Calculated properties

| compound | system | functional | remark | result |
|---|---|---|---|---|
| H-covered Ge(111) with one adatom bound to each topmost Ge | etch step (*Ge)Ge(OH)3 + H2O(g) + NH3(g) → *GeH + Ge(OH)4(g) + NH3(g) (H2O breaking the last Ge-Ge back bond, with NH3 as the proton's relay; once the site has reacted with 2 H2O), cell area 1.25 nm² | transition-state theory on HSE06-D3(BJ)//r²SCAN+rVV10 | r2SCAN+rVV10 missed its lab check on barriers | log10 of the rate constant of crossing the barrier in s⁻¹ (from the adsorbed state, 25 °C) -6.9; log10 of the rate constant of crossing the barrier in s⁻¹ (from the adsorbed state, 250 °C) 0.9; log10 of the rate constant of crossing the barrier in s⁻¹ (from the adsorbed state, 600 °C) 5.0 |
| bare Al(111) | reaction Me* → CH2* + H* (ligand's decomposition on a metal; following CH4 → Me* + H), 1.10 nm² cell | transition-state theory on RPBE//r²SCAN+rVV10 | - | log10 of the rate constant of crossing the barrier in s⁻¹ (100 °C) -12.1; log10 of the rate constant of crossing the barrier in s⁻¹ (200 °C) -7.0; log10 of the rate constant of crossing the barrier in s⁻¹ (300 °C) -3.6; log10 of the rate constant of crossing the barrier in s⁻¹ (400 °C) -1.3 |
| α-cristobalite SiO2(101) with 4.9 Si-CH3 per nm² | etch step (*O)3Si(CH3) + HF(g) + H2O(g) → (*O)3SiF + CH4(g) + H2O(g) (HF replacing CH3, with H2O as the proton's relay), cell area 1.63 nm² | transition-state theory on HSE06-D3(BJ)//r²SCAN+rVV10 | r2SCAN+rVV10 missed its lab check on barriers | log10 of the rate constant of crossing the barrier in s⁻¹ (from the adsorbed state, 25 °C) -24.5; log10 of the rate constant of crossing the barrier in s⁻¹ (from the adsorbed state, 250 °C) -9.3; log10 of the rate constant of crossing the barrier in s⁻¹ (from the adsorbed state, 600 °C) -1.2 |
| otherwise clean Si(001)-2×1, with one Ge atom in the nearest like top site that isn't bonded to the site | reaction SiH2Cl* → SiH2* + Cl* (decomposition of an adsorbed fragment; the group's Cl moves to a surface Si atom that is three or more bonds from its site, and its Si atom bonds to a surface Si atom that is two bonds from its site) at the two atoms of one dimer (Si-SiH2Cl and Si-Cl), 2.36 nm² cell | transition-state theory on rev-vdW-DF2//r²SCAN+rVV10 | r2SCAN+rVV10 missed its lab check on barriers; a state with two lone dangling bonds may have a lower, spin-polarized form; the reference surface relaxed to a lower form | log10 of the rate constant of crossing the barrier in s⁻¹ (400 °C) 8.4; log10 of the rate constant of crossing the barrier in s⁻¹ (600 °C) 9.2; log10 of the rate constant of crossing the barrier in s⁻¹ (800 °C) 9.7; log10 of the rate constant of crossing the barrier in s⁻¹ (1000 °C) 10.1 |
| GaN(0001) with F at three quarters of a monolayer relative to the top Ga layer | ligand transfer F* + SiCl2(CH3)2 → Cl* + SiFCl(CH3)2, which hands Cl to a top Ga atom (originally bonded to 3 N and 3 F), 1.40 nm² supercell | transition-state theory on HSE06-D3(BJ)//r²SCAN+rVV10 | r2SCAN+rVV10 missed its lab check on barriers; a higher saddle may lie on the way; other bonds change too; the polar slab has an unscreened field; the products lie above the transition state | log10 of the rate constant of crossing the barrier in s⁻¹ (from the adsorbed state, 150 °C) 5.0; log10 of the rate constant of crossing the barrier in s⁻¹ (from the adsorbed state, 250 °C) 6.5; log10 of the rate constant of crossing the barrier in s⁻¹ (from the adsorbed state, 350 °C) 7.5 |
| clean InP(110) | etch step (*P)2(*PBr)InBr → the surface without it + InBr(g) (InBr leaving; once the site has reacted with 1 Br2), 1.47 nm² supercell | transition-state theory on r²SCAN+rVV10 | not checked against measurements; a lower path may exist; a spin crossing wasn't calculated; the products lie above the transition state | log10 of the rate constant of crossing the barrier in s⁻¹ (25 °C) -28.4; log10 of the rate constant of crossing the barrier in s⁻¹ (250 °C) -10.1; log10 of the rate constant of crossing the barrier in s⁻¹ (600 °C) -0.4 |
| amorphous Si2N2O surface with 1.7 NH2/nm², 3.4 OH/nm² and 3.4 NH/nm² | etch step (*N)(*O)2SiF + HF(g) + H2O(g) → (*N)(*O)SiF2 + *OH + H2O(g) (HF breaking the Si-O back bond, with H2O as the proton's relay), reacting Si (pre-reaction bonds Si–F 1.59, Si–O 1.62/1.62, Si–N 1.70 Å), 1.62 Å bond broken, 1.18 nm² slab cell | transition-state theory on HSE06-D3(BJ)//r²SCAN+rVV10 | r2SCAN+rVV10 missed its lab check on barriers; a higher saddle may lie on the way; a lower path may exist; its edge-sharing tetrahedra may be unusually reactive; one patch of a glass that a learned potential made; one site of one small amorphous model; the surface is metastable, as it has a lower form | log10 of the rate constant of crossing the barrier in s⁻¹ (from the adsorbed state, 25 °C) -26.9; log10 of the rate constant of crossing the barrier in s⁻¹ (from the adsorbed state, 250 °C) -10.4; log10 of the rate constant of crossing the barrier in s⁻¹ (from the adsorbed state, 600 °C) -1.6 |
| fluorinated (111) surface of cubic bixbyite In2O3, 3.4 F atoms/nm² | ligand transfer F* + Al(CH3)3 → CH3* + AlF(CH3)2, which hands CH3 to a top In atom (originally bonded to 3 O and 3 F; already with 2 CH3 in place of as many F; already 2.7 Å from its original site), 1.78 nm² supercell | transition-state theory on HSE06-D3(BJ)//r²SCAN+rVV10 | r2SCAN+rVV10 missed its lab check on barriers; a higher saddle may lie on the way; the products lie above the transition state; the reagent may bind far more strongly at the surface's O | log10 of the rate constant of crossing the barrier in s⁻¹ (from the adsorbed state, 150 °C) 2.3; log10 of the rate constant of crossing the barrier in s⁻¹ (from the adsorbed state, 250 °C) 4.3; log10 of the rate constant of crossing the barrier in s⁻¹ (from the adsorbed state, 350 °C) 5.7 |
| unpassivated Ta(110) surface | reaction Ni(CO)4 → Ni(CO)3* + CO* (dissociative adsorption), 1.23 nm² supercell | transition-state theory on r²SCAN+rVV10 | this method missed its lab check on barriers | log10 of the rate constant of crossing the barrier in s⁻¹ (from the adsorbed state, 100 °C) 4.7; log10 of the rate constant of crossing the barrier in s⁻¹ (from the adsorbed state, 200 °C) 6.4; log10 of the rate constant of crossing the barrier in s⁻¹ (from the adsorbed state, 300 °C) 7.6; log10 of the rate constant of crossing the barrier in s⁻¹ (from the adsorbed state, 400 °C) 8.4 |
| hydroxylated α-Al2O3(0001) with 15.3 bridging OH per nm² | reaction O-H* + O-Mg(OH)* → (O)2Mg* + H2O (condensation; following O-H* + MgCp2 → O-Mg(C5H5)* + CpH and then O-Mg(C5H5)* + H2O → O-Mg(OH)* + CpH; the grafted Mg is bonded to one O and two OH of the surface), cell area 1.37 nm² | transition-state theory on rev-vdW-DF2//r²SCAN+rVV10 | not checked against measurements; the products lie above the transition state | log10 of the rate constant of crossing the barrier in s⁻¹ (100 °C) 9.9; log10 of the rate constant of crossing the barrier in s⁻¹ (200 °C) 10.5; log10 of the rate constant of crossing the barrier in s⁻¹ (300 °C) 10.9; log10 of the rate constant of crossing the barrier in s⁻¹ (400 °C) 11.1 |
| zinc-blende ZnS(110) with 2/3 ML molecular H2S and 1/3 ML dissociated H2S (SH + H), ML counted per top Zn | reaction S-H* + ZnEt2 → S-ZnEt* + C2H6 (first ligand exchange), 1.22 nm² supercell | transition-state theory on r²SCAN+rVV10 | this method missed its lab check on barriers; the reference surface relaxed to a lower form | log10 of the rate constant of crossing the barrier in s⁻¹ (from the adsorbed state, 100 °C) 9.5; log10 of the rate constant of crossing the barrier in s⁻¹ (from the adsorbed state, 200 °C) 10.1; log10 of the rate constant of crossing the barrier in s⁻¹ (from the adsorbed state, 300 °C) 10.5; log10 of the rate constant of crossing the barrier in s⁻¹ (from the adsorbed state, 400 °C) 10.7 |
| amorphous InGaZnO4 with 6.9 OH per nm² | reaction O-H* + SiCl4 → O-SiCl3* + HCl (first ligand exchange), 1.16 nm² cell | transition-state theory on r²SCAN+rVV10 | this method missed its lab check on barriers; a higher saddle may lie on the way; one patch of a glass that a learned potential made | log10 of the rate constant of crossing the barrier in s⁻¹ (from the adsorbed state, 400 °C) 7.3 |
| GaP(001) in its 2×4 mixed-dimer structure, otherwise bare | reaction AsH2C(CH3)3(g) + CH3* → AsHC(CH3)3* + CH4(g) (exchange with a surface group; the molecule's H atom bonds to the surface group's C atom, and the rest of the molecule stays on the surface) at a surface Ga atom, H* on a neighboring P, 2.36 nm² periodic cell | transition-state theory on HSE06-D3(BJ)//r²SCAN+rVV10 | not checked against measurements; the barrier may be largely the molecule's release from another site | log10 of the rate constant of crossing the barrier in s⁻¹ (from the adsorbed state, 400 °C) -1.9; log10 of the rate constant of crossing the barrier in s⁻¹ (from the adsorbed state, 550 °C) 0.7; log10 of the rate constant of crossing the barrier in s⁻¹ (from the adsorbed state, 700 °C) 2.5 |
| otherwise clean InAs(110) | reaction CH3* → CH2* + H* (decomposition of an adsorbed fragment; the group's H moves to a surface As atom that is bonded to its site, and its C atom bonds to a surface In atom that is two bonds from its site) at two bonded surface atoms (In-CH3 and As-H), 1.57 nm² cell | transition-state theory on r²SCAN+rVV10 | this method missed its lab check on barriers | log10 of the rate constant of crossing the barrier in s⁻¹ (400 °C) -10.7; log10 of the rate constant of crossing the barrier in s⁻¹ (550 °C) -6.4; log10 of the rate constant of crossing the barrier in s⁻¹ (700 °C) -3.4 |
| unmodified (10-10) surface of B4-type (wurtzite) ZnO | ligand transfer O* + PF5 → O-PF4* + F*, which hands F to a top Zn atom (originally bonded to 3 O), 1.34 nm² supercell | transition-state theory on rev-vdW-DF2//r²SCAN+rVV10 | not checked against measurements | log10 of the rate constant of crossing the barrier in s⁻¹ (from the adsorbed state, 150 °C) 8.6; log10 of the rate constant of crossing the barrier in s⁻¹ (from the adsorbed state, 250 °C) 9.4; log10 of the rate constant of crossing the barrier in s⁻¹ (from the adsorbed state, 350 °C) 10.0 |
| β-Si3N4(0001) terminated with 6.0 NH2 and 6.0 NH groups per nm² | reaction N-H* + LaCp3 → N-La(C5H5)2* + CpH (first ligand exchange), cell area 1.50 nm² | transition-state theory on rev-vdW-DF2//r²SCAN+rVV10 | r2SCAN+rVV10 missed its lab check on barriers; the products lie above the transition state | log10 of the rate constant of crossing the barrier in s⁻¹ (from the adsorbed state, 100 °C) -5.1; log10 of the rate constant of crossing the barrier in s⁻¹ (from the adsorbed state, 200 °C) -1.1; log10 of the rate constant of crossing the barrier in s⁻¹ (from the adsorbed state, 300 °C) 1.5; log10 of the rate constant of crossing the barrier in s⁻¹ (from the adsorbed state, 400 °C) 3.3 |
| bare Pt(111) | reaction TiCl4 → TiCl3* + Cl* (dissociative adsorption), 1.07 nm² cell | transition-state theory on rev-vdW-DF2//r²SCAN+rVV10 | r2SCAN+rVV10 missed its lab check on barriers; its electronic state is in doubt | log10 of the rate constant of crossing the barrier in s⁻¹ (from the adsorbed state, 100 °C) 9.3; log10 of the rate constant of crossing the barrier in s⁻¹ (from the adsorbed state, 200 °C) 10.1; log10 of the rate constant of crossing the barrier in s⁻¹ (from the adsorbed state, 300 °C) 10.7; log10 of the rate constant of crossing the barrier in s⁻¹ (from the adsorbed state, 400 °C) 11.0 |
| amorphous Ta2O5 with 4.7 OH per nm² | reaction O-H* + O-AlEt2* → (O)2AlEt* + C2H6 (later ligand exchange; following O-H* + AlEt3 → O-AlEt2* + C2H6; the grafted Al is bonded to one O and one OH of the surface), 1.27 nm² cell | transition-state theory on RPBE//r²SCAN+rVV10 | r2SCAN+rVV10 missed its lab check on barriers; one patch of a glass that a learned potential made | log10 of the rate constant of crossing the barrier in s⁻¹ (100 °C) 0.5; log10 of the rate constant of crossing the barrier in s⁻¹ (200 °C) 3.1; log10 of the rate constant of crossing the barrier in s⁻¹ (300 °C) 4.7; log10 of the rate constant of crossing the barrier in s⁻¹ (400 °C) 5.9 |
| hydroxylated bixbyite Y2O3(111), with 3.1 bridging OH per nm² | reaction O-H* + O-Y(C5H5)2* → (O)2Y(C5H5)* + CpH (later ligand exchange; following O-H* + YCp3 → O-Y(C5H5)2* + CpH; the grafted Y is bonded to one O and one OH of the surface), 1.94 nm² cell | transition-state theory on HSE06-D3(BJ)//r²SCAN+rVV10 | r2SCAN+rVV10 missed its lab check on barriers | log10 of the rate constant of crossing the barrier in s⁻¹ (100 °C) -11.9; log10 of the rate constant of crossing the barrier in s⁻¹ (200 °C) -6.7; log10 of the rate constant of crossing the barrier in s⁻¹ (300 °C) -3.3; log10 of the rate constant of crossing the barrier in s⁻¹ (400 °C) -0.9 |
| GaF3(01-12) with one added GaF3 unit | ligand transfer F* + Hhfac → hfac* + HF, which hands hfac to the added Ga atom (originally bonded to 6 F), 2.01 nm² cell | transition-state theory on HSE06-D3(BJ)//r²SCAN+rVV10 | r2SCAN+rVV10 missed its lab check on barriers; a bond has opened before the start, over an unknown barrier; a lower path may exist; a surface atom is also pulled from its site; the barrier may be largely the molecule's release from another site | log10 of the rate constant of crossing the barrier in s⁻¹ (from the adsorbed state, 150 °C) 7.2; log10 of the rate constant of crossing the barrier in s⁻¹ (from the adsorbed state, 250 °C) 8.5; log10 of the rate constant of crossing the barrier in s⁻¹ (from the adsorbed state, 350 °C) 9.4 |
| AlN(0001) with F at three quarters of a monolayer relative to the top Al layer | ligand transfer F* + Hacac → acac* + HF, which hands acac to a top Al atom (originally bonded to 3 N and 3 F), 1.33 nm² supercell | transition-state theory on rev-vdW-DF2//r²SCAN+rVV10 | r2SCAN+rVV10 missed its lab check on barriers; a bond has opened before the start, over an unknown barrier; the barrier may be largely the molecule's release from another site; the polar slab has an unscreened field; the products lie above the transition state | log10 of the rate constant of crossing the barrier in s⁻¹ (from the adsorbed state, 150 °C) 6.7; log10 of the rate constant of crossing the barrier in s⁻¹ (from the adsorbed state, 250 °C) 7.9; log10 of the rate constant of crossing the barrier in s⁻¹ (from the adsorbed state, 350 °C) 8.7 |
| F-terminated Si(100)-(2×1), one F per dimer atom | etch step (*Si)2(*SiF)GeF + HF(g) → (*Si)2GeF2 + *SiHF (HF breaking the Ge-Si dimer bond; Ge in place of the reacting Si atom), 1.18 nm² supercell | transition-state theory on ωB97M-V//r²SCAN+rVV10 | r2SCAN+rVV10 missed its lab check on barriers | log10 of the rate constant of crossing the barrier in s⁻¹ (from the adsorbed state, 25 °C) -18.0; log10 of the rate constant of crossing the barrier in s⁻¹ (from the adsorbed state, 250 °C) -4.7; log10 of the rate constant of crossing the barrier in s⁻¹ (from the adsorbed state, 600 °C) 2.4 |
| hydroxylated m-ZrO2(001) slab carrying 7.5 bridging OH groups per square nanometre | reaction O-TiCl3* + H2O → O-TiCl2(OH)* + HCl (co-reactant's ligand exchange; following O-H* + TiCl4 → O-TiCl3* + HCl; the grafted Ti is bonded to two O and one OH of the surface), cell area 1.07 nm² | transition-state theory on RPBE//r²SCAN+rVV10 | r2SCAN+rVV10 missed its lab check on barriers; a lower path may exist; the barrier may be largely the molecule's release from another site; this method's largest rise lies between other states | log10 of the rate constant of crossing the barrier in s⁻¹ (from the adsorbed state, 400 °C) 3.0 |
| otherwise adsorbate-free AlAs(110) surface | reaction AsH2* → AsH* + H* (decomposition of an adsorbed fragment; the group's H moves to a surface As atom that is three or more bonds from its site) at two bonded surface atoms (Al-AsH2 and As-H), 1.36 nm² supercell | transition-state theory on RPBE//r²SCAN+rVV10 | r2SCAN+rVV10 missed its lab check on barriers; a lower path may exist | log10 of the rate constant of crossing the barrier in s⁻¹ (400 °C) 1.6; log10 of the rate constant of crossing the barrier in s⁻¹ (550 °C) 3.6; log10 of the rate constant of crossing the barrier in s⁻¹ (700 °C) 4.9 |